formula & space group & theory & result \\
\hline
orthorhombic Fe$_3$Co$_2$Ir$_3$ & Pmmm, #47 & r2SCAN meta-GGA & Co atomic magnetic moment μ(Co) 2.09 μ_B \\
Hf2AuAl3 & R-3m & r2SCAN meta-GGA & Hf atomic magnetic moment μ(Hf) 0.21 μ_B \\
monoclinic Ca$_6$RhPd & C2/m, #12 & r²SCAN+rVV10 & Rh atomic magnetic moment μ(Rh) 0.06 μ_B \\
tetragonal Nb$_2$Pd$_9$In & P4/mmm, #123 & r2SCAN meta-GGA & Nb atomic magnetic moment μ(Nb) 0.15 μ_B \\
tetragonal Rb$_3$Pa$_2$H$_2$O$_5$ & I4/mmm, #139 & r2SCAN meta-GGA & Pa atomic magnetic moment μ(Pa) 0.40 μ_B \\
MgZn2-type GdOs$_2$ & - & r2SCAN meta-GGA & Gd atomic magnetic moment μ(Gd) 7.10 μ_B \\
monoclinic VKCs₂I₆ & C2/m & r²SCAN+U+rVV10 & V atomic magnetic moment μ(V) 1.99 μ_B \\
monoclinic Ni$_2$Pt$_8$Cu & C2/m, #12 & r2SCAN meta-GGA & Ni atomic magnetic moment μ(Ni) 1.10 μ_B \\
tetragonal CuMg$_{30}$MnO$_{32}$ & P4/mmm, #123 & r²SCAN+U & Cu atomic magnetic moment μ(Cu) -0.58 μ_B; Mn atomic magnetic moment μ(Mn) 4.10 μ_B \\
cubic KLi$_4$Cu$_3$Cl$_{12}$ & Im-3, #204 & r2SCAN meta-GGA & Cu atomic magnetic moment μ(Cu) 0.40 μ_B; Cl atomic magnetic moment μ(Cl) 0.05 μ_B \\
C20H28CuNa2O26 & C2/m & r²SCAN+rVV10 & Cu atomic magnetic moment μ(Cu) 0.77 μ_B \\
KCaCu2Cl6 & P-1 & r²SCAN+rVV10 & Cu atomic magnetic moment μ(Cu) 0.35 μ_B \\
orthorhombic LiEuO$_2$ & Pnma, #62 & r2SCAN meta-GGA & Eu atomic magnetic moment μ(Eu) 5.94 μ_B \\
Ba2MnS4 & Pnma & r²SCAN+rVV10 & Mn atomic magnetic moment μ(Mn) 2.71 μ_B \\
orthorhombic YZr & Pbcm, #57 & r2SCAN meta-GGA & Y atomic magnetic moment μ(Y) 0.12 μ_B; Zr atomic magnetic moment μ(Zr) -0.05 μ_B \\
RbCdRuCl6 & C2 & r²SCAN+rVV10 & Ru atomic magnetic moment μ(Ru) 0.73 μ_B \\
tetragonal La$_3$Cu$_2$AmO$_8$ & P4mm, #99 & r2SCAN meta-GGA & Am atomic magnetic moment μ(Am) 5.15 μ_B \\
LaAm4N5 & I4/m & r2SCAN meta-GGA & La atomic magnetic moment μ(La) 0.08 μ_B; Am atomic magnetic moment μ(Am) 5.47 μ_B \\
tetragonal TlCeCu$_2$F$_8$ & I422, #97 & r²SCAN+U & Ce atomic magnetic moment μ(Ce) -0.80 μ_B; Cu atomic magnetic moment μ(Cu) 0.71 μ_B; F atomic magnetic moment μ(F) 0.05 μ_B \\
monoclinic K$_2$YbHgF$_6$ & C2, #5 & r2SCAN meta-GGA & Yb atomic magnetic moment μ(Yb) 0.83 μ_B; Hg atomic magnetic moment μ(Hg) -0.23 μ_B \\
rhombohedral Eu$_3$TcO$_6$ & R-3, #148 & r2SCAN meta-GGA & Eu atomic magnetic moment μ(Eu) 6.23 μ_B \\
triclinic CaFeV(P$_2$O$_7$)$_2$ & P1, #1 & r²SCAN+U & Fe atomic magnetic moment μ(Fe) 4.05 μ_B; V atomic magnetic moment μ(V) -1.54 μ_B \\
NaSrCeBr6 & P-31c & r²SCAN+U & Ce atomic magnetic moment μ(Ce) 1.01 μ_B \\
rhombohedral Tl$_3$Np$_3$PuSe$_8$ & R-3m, #166 & r²SCAN+rVV10 & Np atomic magnetic moment μ(Np) 3.54 μ_B; Pu atomic magnetic moment μ(Pu) 4.76 μ_B \\
Ca2Ta2O6F & Fd-3m & r2SCAN meta-GGA & Ta atomic magnetic moment μ(Ta) 0.17 μ_B \\
tetragonal Fe$_2$NiPt & I-4m2, #119 & r2SCAN meta-GGA & Ni atomic magnetic moment μ(Ni) 0.85 μ_B; Pt atomic magnetic moment μ(Pt) 0.45 μ_B \\
tetragonal Eu$_2$CuN$_2$ & I4/mmm, #139 & r2SCAN meta-GGA & Eu atomic magnetic moment μ(Eu) 6.35 μ_B; Cu atomic magnetic moment μ(Cu) -0.07 μ_B; N atomic magnetic moment μ(N) -0.19 μ_B \\
rhombohedral K$_3$In$_3$RhO$_8$ & R-3m, #166 & r2SCAN meta-GGA & Rh atomic magnetic moment μ(Rh) 0.58 μ_B \\
cubic Mn$_{22}$FeC$_6$ & Fm-3m, #225 & r2SCAN meta-GGA & Fe atomic magnetic moment μ(Fe) 2.44 μ_B \\
rhombohedral Li$_3$CdF$_6$ & R3, #146 & r2SCAN meta-GGA & Cd atomic magnetic moment μ(Cd) 0.18 μ_B \\
trigonal AcAlPuO$_6$ & P312, #149 & r2SCAN meta-GGA & Pu atomic magnetic moment μ(Pu) 2.07 μ_B; O atomic magnetic moment μ(O) -0.07 μ_B \\
orthorhombic NiRh$_2$Pt$_5$ & Fmmm, #69 & r2SCAN meta-GGA & Ni atomic magnetic moment μ(Ni) 1.12 μ_B; Rh atomic magnetic moment μ(Rh) 1.07 μ_B \\